First-principles data

Crystal & Space group & Case & Functional & Tensile surface stress τ averaged over in-plane directions [N/m] \\
\hline
Al2Ge2O7 & C2/c & (001) surface, ending in Al over 2 O & r2SCAN meta-GGA & -2.6 \\